First-principles data

In2PSb [P3m1]
functional: PBE
DOS near EF (about ±0.2 eV): 0.055 states/eV per atom

orthorhombic Au1 In4 [No. 68], (001) slab, 6.4 Å thick film
functional: PBEsol
surface energy σ: 0.69 J/m^2

Rb2NaCoF6 [Fm-3m], (110) surface, 6.1 Å film
functional: PBE
electron affinity (EA): 5.35 eV

monoclinic ordered K₀.₂Na₀.₈Cl [No. 12], lithium incorporated on the sodium sublattice (site 1 of 2), 1/12 substitution
functional: MACE-MPA-0+D3(BJ) (machine-learned potential)
substitution energy E_sub: 0.17 eV